Q: What does r2SCAN meta-GGA give for an O atom (bonded to 1 In, 1 Ga and 1 Zn; to 2 In, 1 Ga and 1 Zn without the defect; 2.54 Å from the defect) at an O vacancy holding two H (charge +2; as one H on metal and a hydroxyl; the missing O was bonded to 2 In and 1 Zn; nearest metals In at 2.0 Å, In at 2.3 Å, Zn at 2.7 Å, Ga at 3.4 Å and Ga at 3.6 Å) in amorphous-phase InGaZnO$_{4}$ (remark: such values missed their lab check; a learned potential made the glass; the structure isn't a minimum in HSE06)?
A: The quadrupole coupling C_Q of ¹⁷O is 3.93 MHz and the field-gradient asymmetry η is 0.26.